Calculations on CdMg14O16Zn (P4/mmm) with NEVPT2 yield a Ni²⁺ ³T_2 absorption band energy of 1.164 eV, a position of the ³A_2(³F) → ³T_1(³F) band of Ni²⁺ of 2.02 eV and an energy of the ³T_1(³P) absorption band of Ni²⁺ of 3.57 eV.

Calculations on trirutile magnesium ditantalate with NEVPT2 yield a Ni²⁺ ³T_2 absorption band energy of 0.953 eV, a position of the ³A_2(³F) → ³T_1(³F) band of Ni²⁺ of 1.63 eV and an energy of the ³T_1(³P) absorption band of Ni²⁺ of 3.27 eV.

With NEVPT2, we obtain for CaMg3Si4O12 (C2) a Ni²⁺ ³T_2 absorption band energy of 1.015 eV, a position of the ³A_2(³F) → ³T_1(³F) band of Ni²⁺ of 1.73 eV and an energy of the ³T_1(³P) absorption band of Ni²⁺ of 3.33 eV.

Calculations on BaMg2O3 (P-3m1) with NEVPT2 yield a Ni²⁺ ³T_2 absorption band energy of 0.906 eV, a position of the ³A_2(³F) → ³T_1(³F) band of Ni²⁺ of 1.54 eV and an energy of the ³T_1(³P) absorption band of Ni²⁺ of 3.17 eV.

With NEVPT2, we obtain for La2MgO6Pd (P2_1/c) a Ni²⁺ ³T_2 absorption band energy of 1.287 eV, a position of the ³A_2(³F) → ³T_1(³F) band of Ni²⁺ of 2.15 eV and an energy of the ³T_1(³P) absorption band of Ni²⁺ of 3.69 eV.

Calculations on HgZnO2 (R-3m) with NEVPT2 yield a Ni²⁺ ³T_2 absorption band energy of 1.101 eV, a position of the ³A_2(³F) → ³T_1(³F) band of Ni²⁺ of 1.85 eV and an energy of the ³T_1(³P) absorption band of Ni²⁺ of 3.44 eV.